r2SCAN+rVV10 run on one Br atom on suspended single-layer hexagonal BN containing a one-ring (six-atom) vacancy with 6 edge atoms each passivated by a single H, at the top of the permeation barrier finished: wavenumber of the guest's highest vibration in the harmonic approximation (sheet immobilised) = 192 cm-1, 2nd highest harmonic normal-mode frequency of the guest with all host atoms fixed = 183 cm-1
ωB97X-D3(BJ) run on the reactant complex of the gas-phase ligand exchange WO(C2H5)F3 + Zn(C2H5)2 → WO(C2H5)2F2 + Zn(C2H5)F, singlet finished: ΔS(298 K, 1 bar) relative to separated reactants = -182.0 J/(mol K), total Hirshfeld charge of the reactant 1 fragment = 0.04 e
DD-r2SCAN run on α-aluminum oxide [R-3c], pair made of a La substitutional on Al and an O interstitial, global-minimum configuration found for each charge state (remark: not checked against measurements) finished: Ω_rel at q = 0 = 26.4 Å³, biaxial strain coefficient of the formation energy, (001) plane, tensile strain positive, charge state q = 0 = -933 meV/%, strain derivative of the defect formation energy for uniaxial stress along [100] (tensile strain positive), charge state 0, minimum over defect orientations = -384 meV/%, rate of change of the formation energy with uniaxial-stress tensile strain along [100], q = 0, highest value over orientations = -274 meV/%
DD-PBE0 on HSE06 geometries run on rutile stannic oxide [P42/mnm], Cr substitutional on Sn, charge -1, spin 3/2, about D2h symmetry, nucleus: O with 1 Cr at 2.02 Å and 2 Sn at 2.04 Å, 2.02 Å from the atom with the most spin, mean of 2 alike finished: ¹⁷O Fermi contact term = 4.01 MHz, ¹⁷O dipolar hyperfine coupling T (A∥ = a_iso + 2T) = -0.90 MHz, quadrupolar coupling constant χ of oxygen-17 = 6.51 MHz, integrated spin magnetization in the atom's Voronoi volume = 0.014 electrons
harmonic transition-state theory on rev-vdW-DF2 run on H2O2* → OOH* + H* on Ir(111) already carrying 2.9 × 10¹⁴ CH2CHCH2/cm², 1.03 nm² of surface per periodic cell (remark: this method missed its lab check on clean surfaces' barriers) finished: log10(k1/s⁻¹), forward step, T = 200 °C = 9.0, log10(k1/s⁻¹), forward step, T = 300 °C = 9.5, log10(k1/s⁻¹), forward step, T = 400 °C = 9.8
r2SCAN+rVV10 run on (101)-oriented alpha-cristobalite SiO2 with a silanol number of 4.9 OH/nm2 (all single silanols), reaction O-AlMe(OiPr)* + OH → O-Al(OiPr)(CH2)* + H2O (hydrogen abstraction by a radical; following O-H* + AlMe2(OiPr) → O-AlMe(OiPr)* + CH4; the grafted Al is bonded to one O and one OH of the surface), calculated in a cell of 1.63 square nanometers finished: zero-point energy correction to the reaction energy (separated reactants to separated products) = -0.01 eV
DD-r2SCAN run on α-gallium(III) nitride, pair made of a F substitutional on N and a S substitutional on N, spin magnetic moments of 1 and 0 μB in charge states +2 and +1, respectively (remark: one charge is never the lowest (negative U); the pair isn't bound at some charges; such barriers missed their lab check, and real ones can be far lower) finished: nonradiative electron capture barrier in the Marcus approximation, charge state +2 before capture = 0.14 eV, classical activation energy for hole capture at charge +1, from the CC diagram = 0.20 eV, Marcus hole-capture barrier, q = +1 = 0.12 eV
r2SCAN+rVV10 run on WSe2 (2H, freestanding monolayer, 4% biaxial tension) with Ta in place of one W atom (remark: not checked against measurements) finished: ΔHf of the neutral defect from bcc Ta and bcc W = -1.12 eV
r2SCAN on HSE06 geometries run on wurtzite aluminum nitride [P63mc], pair made of a Hf substitutional on Al and a S substitutional on N, charge +1, spin 1/2, about Cs symmetry, nucleus: N with 3 Al at 1.86 to 1.88 Å and 1 Hf at 2.11 Å, 2.11 Å from the atom with the most spin (remark: in a test radical the isotropic part was over 25% off the all-electron value) finished: a_iso(¹⁴N) = 1.30 MHz, dipolar hyperfine coupling T of ¹⁴N (A∥ = A_iso + 2T) = 2.10 MHz
optB88-vdW//rev-vdW-DF2 run on reaction Al(Me-amd)(C2H5)2* → Al(C2H5)2* + Me-amd* on Al/Cu-terminated θ-CuAl2(101), Me-amd: N,N'-dimethylacetamidinate (remark: the same calculation in rev-vdW-DF2 missed its lab check; the top lies below the separated reactants or products) finished: activation energy from the adsorbed reactant = 0.19 eV, apparent activation energy relative to the gas-phase reactant = -1.39 eV
r2SCAN+rVV10 run on hydrogenated amorphous silicon carbonitride (SiCN:H) with 21% H (modelled as Si46N32C26H28), reaction Si-H + HBr → Si-Br + H2 of one molecule with one Si-H bond, at one 1.49 Å bond picked for a low product, with the attacked Si bonded to 1 H, 2 N and 1 C, and the leaving H to 1 Si, in the product (remark: the glass is a bond-switching model) finished: Bader effective charge of the Si being attacked = 2.87 e, q_Bader(Br of the molecule) = -0.71 e
HSE06 ΔSCF on r2SCAN geometries run on a-GaZnO (Ga:Zn = 2:1), Zn atom (neighbours O at 1.89, 1.91, 1.92 and 2.05 Å; nearest metal Ga at 2.78 Å), quenched sample no. 5, free of defects (remark: not checked against measurements; a learned potential made the glass) finished: Zn 2p XPS binding energy shift vs. the mean over Zn atoms in the defect-free film = -0.22 eV